DFT results

Crystal, Space group, System, Theory, Result, experiment
(SF3)(BF4), Pnma, -, r2SCAN+rVV10, E_f -2.39 eV/atom, (SF3)(BF4) (phase not stated): formation enthalpy = -2025 kJ/mol (298 K)
MgNiO2, No. 166, "temperature: 300, grain: 20", Boltzmann equation in r2SCAN+U, "average phonon linewidth-to-frequency ratio at room temperature from the Boltzmann transport equation with r2SCAN+U 1.08 %; relative contribution of phonon coherences to the lattice thermal conductivity at room temperature (BTE, r2SCAN+U) 1.04 %", -
DyHf3Ir2, No. 26, -, r2SCAN, shear modulus 42 GPa; tensile modulus 115 GPa, -
MgHfV2N4, No. 164, -, r2SCAN, bulk elastic modulus 252 GPa, -
TlCu2SbS4, No. 40, -, HSE06, computed E_g^dir 2.01 eV; computed fundamental gap including spin–orbit effects 1.98 eV; volumetric mass density 4.98 g/cm3; energy above the convex hull of competing phases 29 meV/atom, -
stage-1 LiC6, -, -, r2SCAN, E_f -0.03 eV/atom, -
Nb2VMoSe6, No. 182, -, r2SCAN, bulk elastic modulus 74 GPa, -
CaBiO3, R3, -, r2SCAN, net spin moment 0.00 Bohr magnetons per atom, -
KErO2, R-3m, -, r2SCAN, bulk elastic modulus 95 GPa, -
K2US4, I4/mmm, -, "an independent-particle absorption spectrum (r2SCAN, shifted to HSE06's gap)", computed offset of the absorption edge above E_g 0.13 eV; birefringence value (Δn) at λ = 589 nm 1.551; optical constant n at 589 nm 1.98, -
CuBe2BS4, Pmn21, -, r2SCAN, computed band gap 2.82 eV, -
Bi(IO3)(SO4), No. 14, start: r²SCAN, GW (G0W0@r2SCAN), computed band gap 5.26 eV, -
Y4Tc6RuRh, No. 164, -, r2SCAN, shear modulus 49 GPa; tensile modulus 133 GPa, -
CaZr2N3, No. 164, -, PBEsol, bulk elastic modulus 202 GPa, -
SiB3, No. 74, (120)-oriented surface, r2SCAN, surface energy σ 2.15 J m⁻², -
Cs2WO3(TeO3), No. 198, -, HSE06, computed E_g^dir 4.96 eV; computed fundamental gap including spin–orbit effects 4.64 eV; volumetric mass density 5.88 g/cm3; energy above the convex hull of competing phases 90 meV/atom, -
calcite-type AlBO3, -, -, HSE06, E_f -2.83 eV/atom, -
ordered MgIn0.25Ga0.75SbSe, No. 6, -, HSE06, computed E_g^dir 1.03 eV, -
antiperovskite Mg3BiN, -, "temperature: 600, bands: hse06, carriers: holes, doping: 19", "AMSET without the carriers' screening of phonons (r2SCAN's bands fitted to HSE06's, with spin-orbit coupling)", "AMSET thermopower at 600 K for 10¹⁹ cm⁻³ hole doping 268 uV/K; AMSET power factor S²σ at optimal hole doping at 600 K 11.6 μW/(cm K²); maximum p-type power factor along the best axis at 600 K from AMSET 11.6 μW/(cm K²); p-type power factor anisotropy at 600 K (AMSET, best-axis peak over worst-axis value at the same doping) 1.0; ZT_max (p-type, T = 600 K, κ_ph assumed) 0.50", -
LiSi2C2, No. 166, -, r2SCAN, computed band gap 1.46 eV, -
SrGa2Te4, No. 70, -, r2SCANh, E_f -0.93 eV/atom, -
GaSiTe, No. 166, -, HSE06, n-type Fermi surface complexity factor N_v*K* from HSE06 7.9; HSE06 electron effective mass along the lightest direction 0.30 m_e; HSE06 conduction-band effective mass in the heavy-mass direction 0.48 m_e; HSE06 minimum direct CB1–CB2 splitting near the CBM 0.12 eV; assured electron complexity factor (HSE06) 7.9; assured electron DOS mass m_de calculated with the HSE06 hybrid functional 1.58 m_e, -
SnP2S6, No. 146, -, r2SCAN+rVV10, maximum directional lattice thermal conductivity at room temperature from the Boltzmann transport equation with r2SCAN 7.57 W/(m K), -
CoGa2, Fm-3m, -, r2SCAN, middle principal plasma frequency normalised by the highest 1; flat-surface solar absorptance 34 %; visible light transmission (VLT) at 10 nm film thickness 31 %; plasmonic quality factor −ε_1/ε_2 at 555 nm 0.12; R(555 nm) 49 %; reflectance difference between polarizations at 555 nm 1 points, -
Pd5GaSe, No. 123, -, r2SCAN, volumetric mass density 10.19 g/cm3; energy above the convex hull of competing phases 23 meV/atom; cohesive energy 4.08 eV/atom; total density of states (TDOS) at E_F 0.52 per eV per atom, -
RbSrBi, No. 129, temperature: 300, "Boltzmann equation in PET-MAD, on a structure that the potential relaxed and DFT didn't", "κ_C/(κ_P + κ_C) at room temperature (phonon BTE, ML potential) 6.46 %; relative contribution of four-phonon processes to the scattering of heat-carrying modes at room temperature, from the Boltzmann transport equation with a machine-learned potential 12.7 %; phonon mean free path at which the normalized cumulative κ_L reaches 0.5 (BTE with an MLFF, T = 300 K) 6.1 nm; lattice thermal conductivity κ_a at room temperature (Boltzmann transport, ML potential) 0.89 W/(m K); lattice thermal conductivity along the b axis at room temperature from the Boltzmann transport equation with a machine-learning potential 0.89 W/(m K); c-axis lattice thermal conductivity at room temperature from the Boltzmann transport equation with a machine-learned potential 0.49 W/(m K)", -
Hf2AuC, No. 194, (10-12)-oriented surface, r2SCAN, surface energy σ 1.90 J m⁻², -
Cu12MgAl3S15Cl, R3m, -, r2SCAN, volumetric mass density 3.94 g/cm3; energy above the convex hull of competing phases 39 meV/atom; cohesive energy 3.92 eV/atom; total density of states (TDOS) at E_F 0.76 per eV per atom, -
ZnSc6S4, Cmcm, -, r2SCAN, shear modulus 53 GPa; tensile modulus 134 GPa, -
K14Cu30Au15, No. 123, "wavelength: 633, thickness: 10", r2SCAN, minimum plasma energy over polarizations 0.71 eV; middle principal plasma frequency normalised by the highest 1; photon-energy span of the optically clear window above the lowest-lying plasmon mode 0.00 eV; R(633 nm) 28 %; plasmonic quality factor −ε_1/ε_2 at 633 nm 0.00; lightness in CIE L*a*b* colour space 62, -
SrNd3Te4, R-3m, -, r2SCAN, minimum plasma energy over polarizations 2.22 eV; middle principal plasma frequency normalised by the highest 1; flat-surface solar absorptance 50 %; visible light transmission (VLT) at 10 nm film thickness 86 %; plasmonic quality factor −ε_1/ε_2 at 633 nm 0.00; R(633 nm) 20 %, -
BaWO3F2, No. 4, "gap: HSE06, wavelength: 355, thickness: 500", "an independent-particle absorption spectrum (r2SCAN, shifted to HSE06's gap)", computed offset of the absorption edge above E_g 0.06 eV; optical constant n at 355 nm 1.90; birefringence value (Δn) at λ = 355 nm 0.152, -